Calculated properties

formula & symmetry & system & method & remark & result \\
\hline
4H-silicon carbide & P63mc & substitutional chlorine on the carbon site neighboring substitutional scandium on the silicon site (Cl_C–Sc_Si), 4H polytype, charge +1, spin 1/2, on the quasi-cubic site of C and the quasi-cubic site of Si, about Cs symmetry, nucleus: C with 4 Si at 1.87 to 1.89 Å, 4.37 Å from the atom with the most spin, mean of 2 alike & r²SCAN on HSE06 geometries & - & Voronoi atomic spin population ρ 0.016 electrons \\
monoclinic HfO2 & P21/c & Ca on Hf's site next to interstitial H, charge 0, spin 1/2, about C1 symmetry, nucleus: Hf with 7 O at 2.04 to 2.24 Å, 3.45 Å from the atom with the most spin, mean of 2 alike & HSE & this charge is never the stable one & Voronoi atomic spin population ρ -0.003 electrons; d-projected spin magnetization within the atom's PAW sphere -0.004 electrons \\
monoclinic ZrO2 & P21/c & Al on Zr's site next to Cl on O's site, charge -1, spin 1/2, on the O site with 3 Zr at a mean 2.09 Å, about C1 symmetry, nucleus: Zr with 7 O at 2.03 to 2.33 Å, 3.96 Å from the atom with the most spin & DD-PBE0 on HSE06 geometries & - & Voronoi atomic spin population ρ 0.024 electrons \\
zircon-type ZrSiO4 & - & substitutional lanthanum on the zirconium site neighboring substitutional nitrogen on the oxygen site (La_Zr–N_O), charge 0, spin 1, about Cs symmetry, nucleus: La with 7 O at 2.30 to 2.47 Å and 1 N at 2.67 Å, part of the defect, 2.67 Å from the atom with the most spin & PBEsol on HSE06 geometries & the ground state is unsure & Voronoi atomic spin population ρ 0.028 electrons \\